Crystal, Case, Theory, Remark, Result
B-precovered Ir(111) (23.3 B per nm²) with adsorbed CH, 1.03 nm² cell, rev-vdW-DF2, the surface itself rearranges; the layer rearranges into a lower form than its reference; the search may have missed a lower arrangement of the layer, minimum adsorbate–surface C–B distance 1.55 Å; C–H bond distance in the adsorbate 1.09 Å
C2H2 adsorbed on Rh(111) precovered with 23.8 B per nm², 1.01 nm² cell, rev-vdW-DF2, the surface itself rearranges; the layer rearranges into a lower form than its reference; the layer has a lower arrangement that the search missed, minimum adsorbate–surface C–B distance 1.54 Å; C–H bond distance in the adsorbate 1.10 Å; d_C–C of the adsorbed species 1.36 Å